DFT results

[PBEsol+DMFT at 600 K] calcite-type vanadium borate, double counting: following, bands: pbesol, kelvin: 600: fractional character of one magnetic ion type at the poorer band-gap edge from DMFT = 90 %
[r2SCAN meta-GGA] MnAcN₂ [C2, #5]: ρ = 8.08 g/cm^3, formation energy with respect to competing phases = -53 meV/atom, cohesive energy of the solid = 5.14 eV/atom
[the learned potential PET-MAD, at its own relaxed structure and not DFT's] Ga₂Sr₂Te₅ [C2/c, #15]: volume after relaxation with a machine learning potential = 36.20 Å³ per atom, MLFF-predicted E_form after MLFF relaxation = -1.085 eV/atom, machine-learned force field energy above the hull of competing phases at MLFF-optimised geometries = 83 meV/atom
[r2SCAN meta-GGA] L21 InTiPd₂: shear modulus of elasticity = 30 GPa, elastic modulus = 85 GPa
[r2SCAN meta-GGA] Ti₃Mn₂N₅ [P4/mmm, #123]: volume = 9.4 Å³ per atom
[r2SCAN+rVV10] SnGd₂O₅ [R3m, #160] (remark: the magnetic order is undecided): magnetic moment per atom = 0.00 μB/atom
[r2SCAN+rVV10] BiGeSe₄ [C2/c, #15]: calculated smallest direct band-gap energy Eg,dir = 1.48 eV
[r2SCAN meta-GGA] RuGa₅O₄ [P1̄, #2]: volume = 11.6 Å³ per atom
[r2SCAN meta-GGA] CoVLiGe [F4̄3m, #216], (1 1 0) surface: specific surface energy = 1.00 J/m^2
[r2SCAN+rVV10] ordered Sn₀.₅Si₀.₅O₂ [Pnma, #62]: volume = 11.8 Å³ per atom
[r2SCAN+rVV10] Sn₂InSb [Pmmn, #59], (3 0 1) surface: specific surface energy = 0.70 J/m^2
[r2SCAN meta-GGA] ZnAg₂Tc [P3̄1m, #162]: ρ = 10.08 g/cm^3, formation energy with respect to competing phases = 39 meV/atom, cohesive energy of the solid = 3.38 eV/atom, electronic density of states at the Fermi level N(EF) = 0.36 per eV per atom
[r2SCAN meta-GGA] Ba2ScSbO6 [Fm-3m]: shear modulus of elasticity = 101 GPa, elastic modulus = 248 GPa
[r2SCAN meta-GGA] Nb7B2 [P4/m]: magnetic moment per atom = 0.00 μB/atom
[r2SCAN meta-GGA] TiSc₂Si [P4₂/n, #86]: ΔEf = -0.49 eV/atom
[r2SCAN meta-GGA] LiAlTiSe4 [I-4], (100) surface: specific surface energy = 0.39 J/m^2
[r2SCAN meta-GGA] Pt₃Ni₂ [Immm, #71]: calculated band gap Eg = 0.00 eV
[r2SCAN meta-GGA] AgFe₂Ge [P3̄, #147]: volume = 14.3 Å³ per atom
[r2SCAN+D4] β′-arsenic telluride [P2₁/m, #11]: shear modulus of elasticity = 18 GPa, elastic modulus = 44 GPa
[r2SCAN meta-GGA] θ-tantalum nitride, (112̄0) surface: specific surface energy = 3.48 J/m^2
[r2SCAN meta-GGA] LaGeO₆P [P2₁/c, #14]: ρ = 5.00 g/cm^3, formation energy with respect to competing phases = 67 meV/atom, cohesive energy of the solid = 5.88 eV/atom
[r2SCAN+rVV10] VAg2As2 [R-3m]: volume = 17.9 Å³ per atom
[r2SCAN meta-GGA] Ni₉Ge [R3̄m, #166]: ρ = 9.29 g/cm^3, formation energy with respect to competing phases = 15 meV/atom, cohesive energy of the solid = 4.66 eV/atom, electronic density of states at the Fermi level N(EF) = 1.05 per eV per atom
[r2SCAN+U] V₄NaO₈ [P1̄, #2]: calculated smallest direct band-gap energy Eg,dir = 0.36 eV